{"compound": "ordered Sc0.375Ga0.25Al0.375N", "space_group": "Pm, monoclinic", "method": "WC", "remark": "doubtful: it includes the strain energy of another functional's geometry", "formation enthalpy [eV per atom]": -1.27}
{"compound": "BiSbTe3", "space_group": "R-3m, rhombohedral", "method": "r²SCAN+D3(BJ)", "remark": "doubtful: it includes the strain energy of another functional's geometry", "formation enthalpy [eV per atom]": -0.19}